NiBi [No. 63]
functional: HSE06 hybrid DFT
remark: doubtful: it includes the strain energy of another functional's geometry
E_f: 0.03 eV atom⁻¹
measured: NiBi (P63/mmc): formation enthalpy -7.8 kJ/mol

CaIn2Bi [No. 123], neutral antisite indium on the calcium sublattice, 32-atom simulation cell, with respect to the elemental phases
functional: MACE-MPA-0 (machine-learned potential)
formation enthalpy: 1.85 eV

(100) Ag2Cu3 surface [No. 123], d_slab = 4.2 Å
functional: HISS
remark: doubtful: it includes the strain energy of another functional's geometry
surface formation energy: 1.17 J/m²

(100) TaCo5 surface [No. 65], d_slab = 5.3 Å
functional: DFT-LDA
magnetic moment: 0.98 μ_B/atom

Ge5Si2 [No. 74], neutral germanium vacancy (site 1 of 3), 28-atom host supercell, Si-rich regime
functional: HSE06 hybrid DFT
remark: doubtful: it includes the strain energy of another functional's geometry
formation enthalpy: 3.12 eV

(100) Al3PAs2 surface [No. 5], d_slab = 11.9 Å
functional: HSE06 hybrid DFT
calculated Eg: 1.71 eV

HfZrVS6 [No. 8], isolated sheet, 2 ML
functional: rVV10
magnetic moment: 0.11 μ_B/atom

Pb4SSeTe2 [C2/m]
functional: r2SCAN meta-GGA
remark: doubtful
electron effective mass m*: 0.15 m₀

Cu4Al4TeSe3S4 [No. 1]
functional: DFT (PBEsol)
atomic volume: 20.3 A^3/atom

CaLaPd4Ga2, (11-20) film, about 9 Å thick
functional: v2-sregTM
WF: 3.67 eV

Cs2Na3LiAs2 [No. 6], neutral cesium vacancy (site 2 of 2), 32-atom simulation cell, with respect to the elemental phases
functional: HSE06 hybrid DFT
remark: doubtful: it includes the strain energy of another functional's geometry
formation enthalpy: 1.65 eV

Eu2H3Cl [No. 164], iodine atom occupying a chlorine lattice site, on 1 of 4 sublattice sites
functional: HSE06 hybrid DFT
calculated largest Eg near the Fermi energy: 1.496 eV
calculated energy separation between the highest filled and lowest empty states: 1.496 eV
net magnetic moment of the simulation cell (spin only): 56 Bohr magnetons
largest local spin magnetic moment μ_spin: 6.826 Bohr magnetons

(100) CaPt2AlSi surface [No. 129], d_slab = 16.5 Å
functional: N12
electronic DOS in a window of about ±0.2 eV centered on the Fermi energy: 0.511 states/eV per atom

C15 TiCo2, antimony atom occupying a titanium lattice site, on 1 of 16 sublattice sites
functional: r2SCAN meta-GGA
remark: doubtful: it includes the strain energy of another functional's geometry
energy of substitution: -2.63 eV

Ga6Al2P3As5 [No. 6], neutral antisite aluminum on the phosphorus sublattice (site 1 of 3), 32-atom simulation cell, with respect to the elemental phases
functional: DFT-LDA
remark: doubtful: it includes the strain energy of another functional's geometry
formation enthalpy: 2.36 eV

PtSSe [No. 156], neutral antisite sulfur on the selenium sublattice (site 2 of 4), periodic cell with 36 atoms
functional: r²SCAN+D3(BJ)
average outward displacement of the defect's nearest neighbors: -0.047 Å
largest displacement magnitude among host-lattice atoms: 0.059 Å

CsYIn2Cl6 [No. 146]
functional: GW (G0W0@PBEsol)
calculated largest Eg near the Fermi energy: 4.990 eV
calculated energy separation between the highest filled and lowest empty states: 4.990 eV

Ga3Al4PAs6 [No. 8], silicon atom occupying a gallium lattice site (next to 2 As and 2 P), on 1 of 6 sublattice sites
functional: HSE06 hybrid DFT
remark: doubtful: it includes the strain energy of another functional's geometry
energy of substitution: 1.82 eV

(110) Ta4WMn5 surface [No. 123], d_slab = 8.5 Å
functional: HSE06 hybrid DFT
calculated Eg: 0.00 eV

(10-10) SrPd2Ga surface [No. 194], d_slab = 3.8 Å
functional: HSE06 hybrid DFT
WF: 2.94 eV

CuZrF6 [No. 12]
functional: r2SCAN meta-GGA
min. internuclear distance: 1.916 Å

Y4Se3S [No. 221], bismuth atom occupying an yttrium lattice site (next to 6 Se), on 1 of 16 sublattice sites
functional: r2SCAN meta-GGA
a-axis length: 5.765 Å
doped-site bond distance d_avg, averaged over the 6 nearest neighbours: 3.101 Å
atomic volume change ΔΩ/Ω0: 3.172 %

ErNi3Si2 [No. 191]
functional: PBEsol+DMFT
long-time d-shell moment in the paramagnet (maximum over sites): 0.081 Bohr magnetons
largest instantaneous d-shell moment m_inst: 1.003 Bohr magnetons
m*/m_band: 1.205

(101) Rb2PdBr4Cl2 surface [No. 139], d_slab = 17.6 Å
functional: HSE06 hybrid DFT
calculated direct band gap: 1.892 eV